Calculated properties

Ge4 S1 Se1 Te2 in Pm, nanosheet, layer count 2 by r2SCAN (remark: doubtful) -> E_vac − E_CBM 4.18 eV
Sn2S3Se in Pm, sheet, 2 layers by SCAN (remark: doubtful) -> E_vac − E_CBM 5.51 eV
BaSrHgAs2 in P3m1, (11-20) surface, 6.9 Å film by PBE -> E_vac − E_CBM 2.90 eV
BiSbSe3 in R3m, sheet, 2 layers by PBE+D3(BJ) (remark: doubtful) -> E_vac − E_CBM 5.05 eV
Cd2 S1 Se2 Zn1 in I-4m2, (100)-oriented surface, 4.2 Å thick by LDA -> E_vac − E_CBM 3.88 eV
Co1 Fe1 Li2 O4 in C2/m, (010)-oriented surface, 5.6 Å thick by PBE+U (remark: doubtful) -> E_vac − E_CBM 4.48 eV
ordered Mg0.75Zn0.25O in P4/mmm, (110)-oriented surface, 6.4 Å thick by PBE -> E_vac − E_CBM 2.60 eV
SnPtS4 in P2/m, sheet, 3 layers by PBE+D3(BJ) -> E_vac − E_CBM 4.92 eV